{"formula": "gas-phase insertion reaction of GeH2 with HfF4 giving Hf(GeH2F)F3", "xc": "collision-limit rate theory on PW6B95-D3(BJ)//ωB97X-D3(BJ)", "remark": "the same calculation in ωB97M-V missed its lab check on rates; no saddle was found, and the real rate may be far lower; may be far slower at low pressure; the bond is only partly broken in the product", "log10 of an upper limit on the rate constant (cm³ molecule⁻¹ s⁻¹) at 100 °C in the high-pressure limit": -9.5, "log10 of an upper limit on the rate constant (cm³ molecule⁻¹ s⁻¹) at 200 °C in the high-pressure limit": -9.5, "log10 of an upper limit on the rate constant (cm³ molecule⁻¹ s⁻¹) at 300 °C in the high-pressure limit": -9.5, "log10 of an upper limit on the rate constant (cm³ molecule⁻¹ s⁻¹) at 400 °C in the high-pressure limit": -9.5}
{"formula": "wurtzite AlN", "case": "complex of Ga replacing Al and interstitial N (Ga_Al–N_i), in its lowest form at each charge", "xc": "r2SCAN meta-GGA", "remark": "not checked against measurements", "minimum principal component of the elastic dipole tensor, charge state +1, Fermi level at the valence band maximum (positive for expansion) [eV]": 11.5, "elastic dipole tensor, middle principal component, q = +1, E_F at VBM, positive if the defect expands the lattice [eV]": 15.5, "P_max(q = +1, E_F = E_VBM), largest eigenvalue of the elastic dipole tensor (positive = expansion) [eV]": 25.4}
{"formula": "reaction of SiHI2OH with H2O to form SiI2(OH)2 and H2 in the gas phase", "xc": "ωB97X-D3(BJ)", "entropy change of the reaction at 298 K and 1 bar [J/(mol K)]": -27.8, "ΔZPE_rxn [kJ/mol]": -15.3}
{"formula": "reaction W(CH3)* → W* + CH3* on Si-terminated tetragonal WSi2(112) precovered with 4.8 CH per nm²", "case": "1.24 nm² cell", "xc": "harmonic transition-state theory on optB88-vdW//rev-vdW-DF2", "remark": "the same calculation in rev-vdW-DF2 missed its lab check on clean surfaces' barriers; the surface itself rearranges; only an estimate, as no saddle converged", "log10 of the forward rate constant in s⁻¹ at 200 °C": -2.8, "log10 of the forward rate constant in s⁻¹ at 300 °C": -0.3, "log10 of the forward rate constant in s⁻¹ at 400 °C": 1.5}
{"formula": "reaction TiCpCl3* + H* → TiCl3* + CpH* on Si-terminated C54-TiSi2(111) precovered with 13.9 H per nm²", "case": "1.36 nm² cell", "xc": "RPBE//rev-vdW-DF2", "remark": "the barrier may be too high, as the path starts above the reactants' lowest state; the surface itself rearranges; the layer rearranges into a higher form than its reference, and a lower one may exist; may include a further rebuilding of the surface; the clean surface's value is doubtful; only an estimate, as no saddle converged; further bonds break past the saddle", "change in transition-state energy from the clean surface, with both energies relative to the gas [eV]": 2.00}
{"formula": "fluorinated m-HfO2(-111) (18.3 F/nm²)", "case": "one impact of a neutral 25 eV Ar atom, incident at 75° from the normal, on a line that passes 0.66 Å from F 1.8 Å above the top and 1.29 Å from F 1.0 Å above the top, slab at 0 K", "xc": "r2SCAN molecular dynamics", "remark": "not checked against measurements; one trajectory, not a mean", "KE of reflected Ar [eV]": 15.25, "E_f/E_i of the scattered Ar [%]": 61.0, "outgoing angle of the reflected argon atom with respect to the surface normal [°]": 70, "angle between the incoming and outgoing velocity vectors of the reflected argon [°]": 35}
{"formula": "Si0.75Ge0.25(001)(2×1) with chemisorbed H on all spectator sites", "case": "band of the rock of SiH3 bonded to Si (mixed with the motion of the slab's own bonds; 4 modes per cell) at the reacting site after the step Si2H6(g) → SiH3* + SiH3* (at the two atoms of one dimer (bare Si and bare Si)), 2.4 nm² cell", "xc": "DFT (PBEsol)", "remark": "not checked against measurements; the product may have lower forms; rough, from few k-points", "in-plane IR intensity per cell (x + y) [km/mol]": 45}
{"formula": "bare Mo(110)", "case": "surface Mo atom (bonded to 10 Mo, and to O of the adsorbate; 0.1 Å above the adsorbate-free surface's top heavy atom) beside intact adsorbed SiMe3(OH), coverage 0.89 per nm²", "xc": "PBEsol ΔSCF on r2SCAN+rVV10 geometries", "remark": "its lab check passed, but had no case like this", "Mo 3d5/2 core-level binding energy (CLBE, Fermi-level reference, aligned to one measured peak) [eV]": 227.90, "Mo 3d5/2 relative binding energy (substrate line set to zero) [eV]": 0.01}